{"compound": "Ti₅Si₄(1 1 0) slab", "space_group": "P4₁2₁2, tetragonal", "method": "DFT (r2SCAN)", "E_vac − E_F [eV]": 4.59}
{"compound": "Pt₃Cr(SO₄)₄", "space_group": "P1̄, triclinic", "method": "DFT (r2SCAN)", "remark": "the magnetic order is undecided", "max. atomic moment [μB]": 3.06, "J_s [T]": 0.13}